First-principles data

formula, symmetry, system, functional, remark, result
monoclinic ordered BeZn₀.₅Cd₂.₅S₄, "C2, no. 5", -, MACE-MPA-0 (machine-learned potential), -, minimum optical phonon frequency ω_min at the Γ point (imaginary modes negative) 47.09 1/cm
rhombohedral CuPbF₆, "R3̄, no. 148", -, GGA-PBEsol, -, volume per atom 14 Å³ per atom
Cr2InTaO6, R3, -, PET-OMat-S (machine-learned potential), -, volume per atom 12 Å³ per atom
orthorhombic Nb₂WCo₄Ag, "Pmmm, no. 47", -, r²SCAN, -, DOS within ~0.2 eV of EF 0.846 states/eV per atom
HfSi5N8, I-4, -, DFT-LDA, -, volume per atom 10 Å³ per atom
hexagonal MnNi₅, "P6̄2m, no. 189", -1.5% equibiaxial strain in (0001), MEAM (force field), -, total energy per atom referenced to zero strain 6.458 meV atom⁻¹; mean in-plane stress σ∥ (positive = tensile) -6.397 GPa
tetragonal Sr₂MgPBi, "P4/mmm, no. 123", -, r²SCAN, -, ΔHf -0.9 eV/atom
orthorhombic ZrTi₂C₃, "Immm, no. 71", under +2.4% shear between [100] and [001], PET-OMAD-S (machine-learned potential), -, total energy per atom referenced to zero strain 3.751 meV atom⁻¹; shear stress 4.617 GPa
monoclinic C₃H₆N₈O, "P2₁/c, no. 14", P = 2 GPa, r²SCAN+D3(BJ), -, longest N–neighbour distance in the first coordination sphere 1.384 Å; ΔV/V0 -8.300 %
ZnSiSb2, Pna21, -, PET-OMAD-S (machine-learned potential), -, B0 54 GPa
tetragonal Ba₂NiP₂, "I4/mmm, no. 139", P = 3 GPa, GGA-PBEsol, -, computed band gap 0.0 eV
FeCu4S5, I-4, -, r²SCAN, -, ΔHf -0.4 eV/atom
Cs2NbCl4I2, I4/mmm, -, OFR2, doubtful: it includes the strain energy of another functional's geometry, ΔHf -1.6 eV/atom
trigonal CaBiAsO₆, "P312, no. 149", -, SevenNet-0 (machine-learned potential), -, ΔHf -1.6 eV/atom
MgCdTe2, P-4m2, -, r²SCAN, -, B0 39 GPa
Fe3Au8, C2/m, on the lattice of Fe3Pd8, r²SCAN, -, longitudinal sound velocity vl (polycrystalline) 4.545 km s⁻¹; vt (polycrystal) 1.838 km s⁻¹; θD from the mean sound velocity 255.0 K